Simulation summary

compound  symmetry  case  theory  work function φ [eV]
Ta2Nb2CN3  P-3m1  (11-20) surface, 6.1 Å film  optB88-vdW  4.23
Au1 Pd4 Sn1  C2/m  (110)-oriented surface, 10.7 Å thick layer  r2SCAN meta-GGA  4.67
Sc2 Te4 Y1  C2/m  (001)-oriented surface, 12.8 Å thick layer  DFT (PBEsol)  4.77
As1 Pd1 Ru1  F-43m  (110)-oriented surface, 6.1 Å thick layer  HSE06 hybrid DFT  4.92
Fe1 Li1 Nb1 Sn1  F-43m  (110)-oriented surface, 6.5 Å thick layer  r2SCAN+rVV10  3.53
Co2 La2 Mg1  C2/m  (010)-oriented surface, 11.4 Å thick layer  r2SCAN meta-GGA  3.33
Ti3 V1  Cmcm  (010)-oriented surface, 8.4 Å thick layer  r2SCAN meta-GGA  3.80
C1 Nb2 Ti1  P6_3/mmc  (10-10)-oriented surface, 5.3 Å thick layer  DFT (PBEsol)  3.78
Ca4 La1 Sr2  P3m1  (11-20)-oriented surface, 9.7 Å thick layer  r2SCAN+SOC  2.70
Al1 Cu1 Mg2  -  (0001) thin film, thickness ≈ 13 Å, indices referred to the ordered cell, Zn substituted for the outermost Mg  DFT (PBEsol)  4.08
Ba1 Ga2 Ir1  P6_3/mmc  (10-10)-oriented surface, 11.1 Å thick layer  r2SCAN meta-GGA  3.11
WMo2Al8  C2/m  (100) surface, 9.0 Å film  DFT (PBEsol)  4.15